Simulation summary

1. Ni atom at a Σ9 [1-10] asymmetric tilt boundary with (111)/(-1-15) boundary planes in fcc Cu, solute concentration at the boundary of 1 atom/1.00 nm²: DFT-PBEsol (remark: the same calculation in r2SCAN missed its lab check) segregation energy from a substitutional site in bulk Cu (negative if bound) (most stable site) 0.00 eV